Simulation summary

We ran GGA-PBE on a (001)-oriented slab of NiH (thickness: approx. 7 Å) and found that its WF is 4.84 eV.

When the (100) surface of NiRuGe2 [#31] (film thickness 9.4 Å) is calculated with GGA-PBE, the WF is 4.56 eV.

When the (0001) surface of D019 Cd3Mg (film thickness 10.1 Å) is calculated with GGA-PBE, the WF is 3.96 eV.

We ran GGA-PBEsol on the (10-10) surface of ZrN [#194] (film thickness 5.5 Å) and found that its WF is 3.48 eV. In experiments on ZrN (Fm-3m), the work function is 3.9 eV.

We ran DFT-LDA on a two-dimensional structure of NbLuS6 [#6] (layer number N = 1) and found that its WF is 6.03 eV.

When a two-dimensional structure of MoTiSe4 [#51] (2 layers thick) is calculated with PBE+D2, the WF is 5.54 eV.

When the (110) surface of HfTa2C3 [I4/mmm] (9.0 Å film) is calculated with GGA-PBE, the WF is 3.36 eV.

When the (001) surface of C54-TiSi2 (film thickness 8.5 Å) is calculated with vdW-DF-cx, the WF is 3.85 eV. Experimentally, TiSi2 (Fddd) has a work function of 3.95 eV.

When the (110) surface of MnZn [Pm-3m] (10.4 Å film) is calculated with GGA-PBEsol, the WF is 4.76 eV.

We ran GGA-PBEsol on the (11-20) surface of InGa2Sb3 [#156] (film thickness 6.6 Å) (remark: doubtful) and found that its WF is 4.61 eV.

When the point defect Zr_Se[0] (site 4 of 5) in a sheet of ZrHf2Se5Te (simulation box of 27 atoms) is calculated with GGA-PBEsol (remark: doubtful), the WF is 4.25 eV.

We ran GGA-PBE on a (0001) film of TaSi2 (about 11 Å thick, with Nb for the outermost Ta) and found that its WF is 4.08 eV.

When the (11-20) surface of FeCo [#166] (film thickness 3.8 Å) is calculated with GGA-PBE, the WF is 4.19 eV.

We ran DFT-LDA on a (001)-oriented slab of NbC (thickness ≈ 9 Å, In substituted for the outermost Nb) and found that its WF is 3.82 eV.

We ran vdW-DF-C09 on a two-dimensional structure of NbSTe [#160] (layer number N = 1) (remark: doubtful) and found that its WF is 5.09 eV.

We ran DFT-LDA on the (111) surface of In [Im-3m] (6.6 Å film) and found that its WF is 4.09 eV. In the lab, In (tetragonal, In type, I4/mmm) shows a work function of 4.08 eV.

When the (010) surface of PtNiGe [Pmmn] (11.0 Å film) is calculated with r²SCAN, the WF is 4.97 eV.

When the point defect V_Se[0] in a sheet of NbSSe (simulation box of 36 atoms) is calculated with GGA-PBEsol (remark: doubtful), the WF is 5.68 eV.

We ran r²SCAN on the (010) surface of Nb2ZrCN2 [#71] (film thickness 4.5 Å) and found that its WF is 2.80 eV.

We ran GGA-PBEsol on the (110) surface of Cu4NbTi [#38] (film thickness 3.8 Å) and found that its WF is 3.90 eV.

When the (010) surface of NiPtSi2 [#26] (film thickness 11.7 Å) is calculated with r²SCAN, the WF is 4.73 eV.

When the (110) surface of B2 SiRu (film thickness 4.1 Å) is calculated with r²SCAN, the WF is 4.79 eV.

When the (100) surface of ZnCu6 [#12] (film thickness 5.1 Å) is calculated with GGA-PBEsol, the WF is 4.71 eV.

We ran DFT-LDA on the point defect V_Te[0] (site 3 of 6) in a sheet of BiSb3Te6 (simulation box of 20 atoms) and found that its WF is 4.55 eV.